a-InGaZnO4 (low density, 5.53 g/cc), Zn atom (bonded to 4 O; 3.31 Å from the defect) at an O vacancy holding one H (charge +1; as H on metal; the missing O was bonded to 3 In and 1 Ga; nearest metals Ga at 1.9 Å, In at 2.2 Å, In at 2.4 Å, In at 2.6 Å and Zn at 3.3 Å) / HSE06 on r2SCAN geometries (remark: such values missed their lab check; a learned potential made the glass; includes a lasting rearrangement of the glass) / quadrupole coupling C_Q of ⁶⁷Zn: -27.2 MHz
Si-terminated C54-TiSi2(111) with one Ti atom 1.0 Å below the surface replaced by Sb, axes a < b < c, Sb relaxes off the site / rev-vdW-DF2 (remark: the clean surface is partly reconstructed) / height of Sb above the clean surface's top atoms: 1.07 Å / displacement of Sb from the lattice site: 2.09 Å / distance from Sb to the nearest Si: 2.62 Å / Bader charge of Sb: 0.05 e / largest displacement of a host atom: 0.33 Å
SiH3N(CH3)2/NiSi(111) with mixed Ni/Si termination / optB88-vdW//rev-vdW-DF2 (remark: the same calculation in rev-vdW-DF2 missed its lab check on binding energies; some starts fell apart, so it may be short-lived) / harmonic free energy of adsorption at 10 Pa (200 °C): 0.19 eV / harmonic free energy of adsorption at 10 Pa (300 °C): 0.47 eV / harmonic free energy of adsorption at 10 Pa (400 °C): 0.74 eV
GaAs (#216), 30° Shockley partial, Burgers vector 1/6⟨112⟩, line along ⟨110⟩, glide plane (111), core structure: glide set, with its core atoms paired along the line, dipole array with cores 19 Å apart / r²SCAN (remark: not checked against measurements) / shortest Ga-As bond (at the As core): 2.40 Å / longest Ga-As bond (at the As core): 2.56 Å / As-As bond length (at the As core): 2.53 Å
regular Al-O bonding site near the all-amorphous interface of Al2O3 on SiO2, 0.6 Å into the amorphous Al2O3 from interface 1, total charge 0, reaction: Al-O + H2O → Al-OH + H-O / r2SCAN+rVV10 (remark: one path at one site in one model; the bonds that change differ from those named; an end point may not be fully relaxed; not checked against measurements) / energy of the initial state relative to the neutral site alone and H2O in the gas: -1.41 eV
a shorted capacitor of wurtzite Al0.67Sc0.33N (0001) between Al(111) electrodes, 6 cation planes thick, ordered alloy with zigzag chains of the rarer cation, fcc Al strained to fit the film, abrupt single-domain model / HSE06 band edges on the r2SCAN+rVV10 line-up (remark: this method missed its lab check; the film is so thin that its interfaces distort its middle; an electrode reconstructed) / electron barrier (interface that the polarization points away from): 1.26 eV / electron barrier (interface that the polarization points toward): 1.46 eV / hole barrier (interface that the polarization points away from): 2.92 eV / hole barrier (interface that the polarization points toward): 2.71 eV
O vacancy with 2 added H atoms near the amorphous SiO2/amorphous InGaZnO4 interface, 0.7 Å into the amorphous InGaZnO4 from interface 2 / HSE (remark: one site in one model) / net spin moment (charge state +2): 0.00 μB
the reaction CH2CH* → CH2* + CH* on Co(0001) / rev-vdW-DF2 (remark: not checked against measurements) / reaction energy (each species adsorbed separately): 0.07 eV
Si_Ta substitutional defect in amorphous Ta50N32O18, mean over sites / PBEsol on r2SCAN geometries (remark: not checked against measurements; a learned potential made the glass) / substitution energy (against bulk Si and bulk Ta): 1.29 eV
organosilicate glass (SiCOH) with CH3/Si = 2/3 (Si27C18O45H54 model), reaction Si-CH3 + H2 → Si-H + CH4 of one molecule with one Si-CH3 bond, at one 1.84 Å bond picked for a low transition state, with the attacked Si bonded to 3 O and 1 C, and the leaving C to 3 H and 1 Si at angles of 110°, 111° and 112° to the bond / r2SCAN+rVV10 (remark: this method missed its lab check on reaction energies; the glass is a bond-switching model) / reaction energy (from the free gas and the empty glass, with the by-product removed to the gas, negative if favourable): 0.05 eV
[VO2(H2PO4)(H2O)3] in aqueous solution, distorted octahedral, singlet, ligand bound by 1 phosphoryl O, protonated at phosphoryl O ×2; ligand, in any protonation state: phosphate / ωB97M-V/SMD//B3LYP-D4 with no outer waters / Wiberg bond order from V to the ligand's phosphoryl O: 0.48 / lowest Wiberg bond order from V to oxo: 1.89 / highest Wiberg bond order from V to oxo: 1.90 / lowest Wiberg bond order from V to water: 0.15 / highest Wiberg bond order from V to water: 0.30
4-layer stack of InSe in AbbA BaaB AbbA BaaB stacking, sites lettered from the bottom, anions in capitals / r2SCAN+rVV10 / lattice constant (fixed at the lone layer's): 4.005 Å
amorphous In-Ga-Zn oxide (In:Ga:Zn = 4:1:1), O atom (bonded to 2 In and 1 Ga; 3.32 Å from the defect) at interstitial H (charge +1; as a hydroxyl; nearest metals In at 2.6 Å, Zn at 2.6 Å, In at 2.7 Å, In at 2.8 Å and Ga at 3.2 Å) / r²SCAN (remark: not checked against measurements; a learned potential made the glass; without the cell's charged background, about 0.2 eV higher per unit of positive charge; with the core hole its sign may differ) / initial-state O 1s binding-energy shift (relative to its element's mean in the defect-free film): 0.01 eV / initial-state O 1s binding-energy shift (relative to the same atom without the defect): 0.06 eV
Si-substituted wurtzite AlN (cation-site fraction 18.8%) with compensating cation vacancies (cation-site fraction 6.25%), stress-free, one quasi-random Al36Si9N48 cell / GGA-PBEsol (remark: the same calculation in HSE06 missed its lab check) / computed band gap (counting any defect levels): 3.1 eV
hydroxylated hexagonal La2O3(0001) (10.0 OH/nm²), surface O atom (bonded to 3 La, and to Mo of the adsorbate; 0.7 Å below the adsorbate-free surface's top heavy atom) beside the adsorbed product of the step O-H* + MoO2Cl2 → O-MoO2Cl* + HCl, coverage 0.83 per nm² / r2SCAN+rVV10 (remark: one of several forms of this termination; the surface is metastable, as it has a lower form; the product may have lower forms) / shortest bond length O-La: 2.54 Å / longest bond length O-La: 2.92 Å / bond length O-Mo (to the adsorbate): 1.82 Å
4H-polytype SiC(000-1) covered by H, reaction SiH2(g) + H* → SiH3* (insertion in a surface bond) at a surface C atom, 0.98 nm² cell / transition-state theory on r2SCAN+rVV10 (remark: not checked against measurements) / log10 of the rate constant of crossing the barrier in s⁻¹ (from the adsorbed state, 1100 °C): 10.4 / log10 of the rate constant of crossing the barrier in s⁻¹ (from the adsorbed state, 1350 °C): 10.7
clean copper (111) surface, bis(cyclopentadienyl)ruthenium adsorbed on a full inhibitor layer of 3-hexyne (bound by hexyne → C6H9* + ½ H2; 2.7 per nm²), less one molecule per cell,, 1.48 nm² cell, gas at 10 Pa / transition-state theory on rev-vdW-DF2//r2SCAN+rVV10 (remark: not checked against measurements; with estimated vibrations) / log10 of the equilibrium fractional coverage by the intact molecule, ignoring reactions (250 °C): -6.1
Ru(0001), with a quarter layer of O in hcp hollows (2×2), C atom (bonded to 3 H and Si; one of 3 alike) of intact adsorbed trimethyl(pyrrolidino)silane, coverage 0.99 per nm² / r2SCAN ΔSCF on r2SCAN+rVV10 geometries (remark: its lab check passed, but had no case like this; the hole is probably overscreened in this small cell; a charge-transfer final state, so the main line may lie higher) / core-level C 1s binding energy (from the Fermi level, calibrated to one measured line): 284.71 eV
MoOCl4(ads) → MoCl4(ads) + O(ads) on Mo(110) at a Cl precoverage of 5.3 nm⁻², 1.12 nm² cell / r2SCAN+rVV10//rev-vdW-DF2 (remark: the same calculation in rev-vdW-DF2 missed its lab check on clean surfaces' barriers; the saddle has no imaginary mode on a rigid slab; the layer rearranges into a higher form than its reference, and a lower one may exist; the barrier may be too low, as DFT didn't follow the whole path) / energy of the transition state relative to the gas-phase reactant: -4.70 eV / energy of the transition state less that on the clean surface, both relative to the gas: 1.91 eV
Hf2Si (#140), Hf on Si's site paired with one Si vacancy / GGA-PBEsol (remark: not checked against measurements) / binding energy (positive if they attract) (Si vacancy and Hf on Si's site): 0.79 eV
RuSi (Pm-3m), Ni on Ru's site / r²SCAN / relaxation volume (216-site supercell): -1.9 Å³ / distance from the defect atom to the nearest Si atom: 2.48 Å / Bader charge of the Ni defect atom: -0.23 e
As-doped W(100) (one substitutional dopant, site 3.1 Å below the surface) / rev-vdW-DF2 / height of As above the clean surface's top atoms: -3.17 Å / displacement of As from the lattice site: 0.09 Å / distance from As to the nearest W: 2.69 Å / Bader charge of As: -0.54 e / largest displacement of a host atom: 0.05 Å
single Al adatom on the Ca-terminated (100) surface of C15-Al2Ca, ideal cut, lowest-energy termination / RPBE (remark: not checked against measurements; this ideal face wouldn't be stable in equilibrium) / effective formation energy (against the bulk, stoichiometric crystal at 300 °C): 0.28 eV
complex of SiHCl2CH2CH3 with AlH(C2H5)2 formed when SiH2Cl2 and Al(C2H5)3 exchange ligands in the gas phase, singlet / ωB97X-D3(BJ) / Al-H distance (bond that the reaction forms): 1.61 Å / Al-H Mayer bond order (bond that the reaction forms): 0.88